formula, space group, case, functional, remark, result
Pb2Ba3O3, "P4/nmm, #129", (001)-oriented surface, RPBE, relaxed again to a volume 8% larger than its try's, H adsorption energy (RPBE) 0.56 eV
K2CuBi, Cmcm, (110) surface, DFT-r2SCAN, -, γ_surf 0.3 J m⁻²
Mo4W2LiNa3Se8, "P-1, #2", (010)-oriented surface, DFT-r2SCAN, may be polar, γ_surf 0.6 J m⁻²
Ag2Rb13P5, "P-3m1, #164", -, DFT-HSE06, -, calculated minimum direct band gap 1.63 eV; calculated fundamental gap including spin–orbit effects 1.41 eV
Ir2Os4La3, "P-3m1, #164", -, r²SCAN+rVV10, -, calculated density 15.18 g/cm³; E_compound − E_competing phases 123 meV/atom; E_coh 7.19 eV atom⁻¹; N(E_F) 0.80 per eV per atom
Co3Ti2Si, "P6_3/mmc, #194", (10-10)-oriented surface, DFT-r2SCAN, -, γ_surf 2.7 J m⁻²
RhAlO3, "P6_3/mmc, #194", -, DFT-r2SCAN, -, calculated density 6.04 g/cm³; E_compound − E_competing phases -18 meV/atom; E_coh 5.63 eV atom⁻¹
GaAu2Sc, "Amm2, #38", (001)-oriented surface, RPBE, "on the first side of (001), next to Au, Ga and Sc", dissociative chemisorption energy of H2 with fragments on neighbouring sites at the RPBE level 0.24 eV
Ag8Cd3MnSn3SiTe12S4, Pm, -, r²SCAN+rVV10, -, formation enthalpy -0.3 eV atom⁻¹
BeCN2, "P-1, #2", -, DFT-r2SCAN, -, atomic volume 10 A^3/atom
Al3BC, "Pnma, #62", H interstitial, "the study of a defect (r²SCAN, against HSE06's band edges)", -, "energy of formation of the defect with the Fermi energy at the gap centre, in the growth limit that favours it 1.70 eV"
Au2Os2Hf3, "I4/mmm, #139", "(001)-oriented surface, slab: large", "learned potential, on a structure that it relaxed and DFT didn't", -, "adsorption energy of CO predicted by a machine-learned interatomic potential on its own optimized structure, with no DFT optimization -0.31 eV"
BeW4B4, "C2/m, #12", -, DFT-r2SCAN, -, calculated density 14.44 g/cm³; E_compound − E_competing phases 20 meV/atom; E_coh 7.06 eV atom⁻¹; N(E_F) 0.36 per eV per atom
CdSc4HfAs6O24, "Cm, #8", -, evGW0, -, calculated E_g 6.9 eV
Pt3Ge, R-3, -, DFT-r2SCAN, -, atomic volume 16 A^3/atom
Os3ReTa3Lu, "R-3m, #166", (01-12)-oriented surface, DFT-r2SCAN, -, vacuum work function 4.1 eV